Simulation summary

* SrSnO3 in Imma, Si substituting for O (3-fold site), 1 in 18: MACE-MPA-0 (machine-learned potential) substitution energy E_sub 7.34 eV
* MoRuGe, thin (11-20)-oriented layer, thickness ≈ 8 Å, indices referred to the ordered cell, Pd substituted for the outermost Ru: DFT (PBEsol) work function Φ 4.81 eV
* TiCr2 in Fd-3m: SCAN average DOS within approximately ±0.4 eV of the Fermi level 0.608 states/eV per atom
* MnNi4Ge6 in I-42m: DFT (PBEsol) magnetization M 0.35 μ_B/atom
* La4SbTe7 in P-4m2, neutral point defect V(Te) (site 5 of 5), supercell of 24 atoms: WC average DOS within approximately ±0.4 eV of the Fermi level 0.326 states/eV per atom
* BaNiGe in Pnma, (010) surface, 4.2 Å film: vdW-DF2 γ_surf 0.76 J/m^2
* SnAl2O4 in Ama2, neutral point defect V(Al), supercell of 42 atoms: DD-PBE0 computed energy of the lowest unoccupied state relative to the highest occupied state 2.556 eV, total spin magnetic moment of the cell 1 μB, highest spin moment of any atom 0.183 μB
* LiAgCuPS4 in Aem2: PET-OMat-S+D3(BJ) (machine-learned potential) average volume per atom 18.8 Å^3/atom
* NbVO5(010) surface in P2_1/m, 3.7 Å thick film: hybrid DFT (HSE06) electron affinity (EA) 4.20 eV
* MgCd2SeTe2 in C2: DFT (PBEsol) lattice parameter along the a axis 7.518 Å, cell parameter along the b axis 4.458 Å, lattice parameter c 10.12 Å
* Mg2La2BiSbO in Cmcm: MACE-MPA-0 (machine-learned potential) transverse wave speed cT in a polycrystalline solid 2.051 km/s, ΘD (elastic) 235.0 K
* Zr2Nb2BiSb in Cmcm: hybrid DFT (HSE06) average volume per atom 21.4 Å^3/atom
* OsTlO3 in R-3: hybrid DFT (HSE06) computed VBM–CBM gap 0.19 eV
* chalcopyrite-type CuPN2, point defect Ir(Cu), 1 of 10 replaced: DFT (PBEsol) substitution energy E_sub 3.64 eV
* Fe2CoB2(101) surface in P4/mbm, 6.3 Å thick film: hybrid DFT (HSE06) computed VBM–CBM gap 0.00 eV
* KNaC2(010) surface in Pnma, 5.4 Å thick film: hybrid DFT (HSE06) ionization potential 4.90 eV
* Au8Ga3Sn2(100) surface in C2/m, 6.7 Å thick film: BEEF-vdW (remark: doubtful: it includes the strain energy of another functional's geometry) γ_surf 0.52 J/m^2
* beta-FeB(001) surface, 4.0 Å thick film: DFT (r2SCAN) work function Φ 4.69 eV; vs expt.: FeB (Pnma): work function = 3.6 eV
* CaAgAu3P2 in Amm2: DFT (r2SCAN) (remark: doubtful: the cell and its end members may not have kept one structure) alloy formation enthalpy from the P42/mnm parent compounds CaAg4P2 and CaAu4P2 -20.60 meV atom⁻¹
* Hf3Ta4NbC8 in P2/m, point defect Zr(Ta) (site 1 of 3), 1 of 8 replaced: DFT (r2SCAN) lattice parameter along the a axis 6.428 Å, cell parameter along the b axis 3.208 Å, lattice parameter c 9.078 Å, mean distance between the dopant and its 6 nearest neighbours 2.286 Å, change in cell volume per atom 1.005 %
* Sn2O3 in C2/m, neutral O vacancy (site 1 of 3), 30-atom cell: DD-RSH-CAM computed widest DOS gap near the Fermi level EF 1.741 eV, computed energy of the lowest unoccupied state relative to the highest occupied state 1.741 eV
* PtCu(110) surface in Pmc2_1, 11.4 Å thick film: DFT (r2SCAN) work function Φ 5.03 eV
* Y4CuSeS2 in P2/m, point defect Sc(Y) (next to 2 Cu, 3 S and 1 Se), 1 of 16 replaced: rev-vdW-DF2 average DOS within approximately ±0.4 eV of the Fermi level 0.533 states/eV per atom
* Ag5Cu2 in C2/m: DFT (PBEsol) computed VBM–CBM gap 0.00 eV
* CrAu8Ag2 in P-1: PET-OMat-S (machine-learned potential) (remark: not the ground state; without LO-TO splitting) maximum zone-center phonon frequency (no LO-TO splitting) 171 cm⁻¹
* HfFe6Sn6(10-11) surface in P6/mmm, 12.2 Å thick film: mBEEF (remark: not the ground state; doubtful: it includes the strain energy of another functional's geometry) γ_surf 1.05 J/m^2
* AgCuGa2Se4 in Amm2: B1WC average volume per atom 22.7 Å^3/atom
* V2CrC2 in Cmc2_1: DFT (r2SCAN) average DOS within approximately ±0.4 eV of the Fermi level 0.631 states/eV per atom, alloy formation enthalpy from the Cmcm parent compounds Cr3C2 and V3C2 10.43 meV atom⁻¹
* Hg3Zn3SeS3Te2 in Cm: hybrid DFT (HSE06) computed VBM–CBM gap 0.91 eV
* Hf3VCN3 in Amm2, neutral N vacancy (next to 4 Hf and 2 V), 32-atom cell, from the pure elements: DFT (r2SCAN) E_form 2.89 eV
* Zn2CdTe3(100) surface in Cmc2_1, 19.7 Å thick film: SG4 electron affinity (EA) 3.74 eV
* YRuSn3 in I4mm, (100) surface, 7.0 Å film: hybrid DFT (HSE06) computed VBM–CBM gap 0.00 eV